Computed values

We ran HSE06 on Hf$_{3}$ZnN [Pm-3m, no. 221] and found that its theoretical bandgap energy is 0.00 eV.

When V2CSb [P63/mmc] is calculated with LAK, the theoretical bandgap energy is 0.00 eV.

We ran GFN1-xTB (tight binding) on ordered WS$_{0.75}$Se$_{1.25}$ [P3m1, no. 156] (+1.2% (0001) biaxial strain) (remark: doubtful: it relaxed to a cell whose proportions differ from the given one's by over 8%) and found that its theoretical bandgap energy is 0.48 eV.

We ran HSE06 on MgZn2Te3 [C2221] (on the lattice of CdZn2Te3) and found that its theoretical bandgap energy is 2.41 eV.

We ran HSE06 on Sc$_{2}$BAlN$_{4}$ [P3m1, no. 156] and found that its theoretical bandgap energy is 3.76 eV.

When NiCu2 [P-3m1] is calculated with HSEsol, the theoretical bandgap energy is 0.00 eV.

When CsK$_{2}$BiF$_{6}$ [R3, no. 146] is calculated with HSE06, the theoretical bandgap energy is 6.29 eV.

We ran DD-r2SCANH on Li$_{4}$CdN$_{2}$ [R-3m, no. 166] and found that its theoretical bandgap energy is 1.85 eV.

When Si$_{2}$Cl [R-3m, no. 166] is calculated with DD-r2SCANH, the theoretical bandgap energy is 2.04 eV.

When SnGe2C [R3m] (at 6 GPa) is calculated with LDA, the theoretical bandgap energy is 0.00 eV.

When BaZnGaSi2 [I-4m2] is calculated with HSE03, the theoretical bandgap energy is 0.00 eV.

We ran HISS on TiZn [P4/nmm, no. 129] and found that its theoretical bandgap energy is 0.00 eV.

We ran evGW@r2SCAN on CaGa$_{2}$TiO$_{6}$ [R3, no. 146] and found that its theoretical bandgap energy is 6.37 eV.

When AlP [P4$_{2}$/mnm, no. 136] (in the unit cell of AlAs) is calculated with sX-LDA, the theoretical bandgap energy is 1.99 eV. In the lab, unstrained AlP (phase not stated) shows a band gap of 2.5 eV (at 0 or 4 K).

We ran HSE06 on ZrReS2Te2 [P3m1] and found that its theoretical bandgap energy is 0.00 eV.

When MgAu2Sn [P4/mmm] is calculated with LDA, the theoretical bandgap energy is 0.00 eV.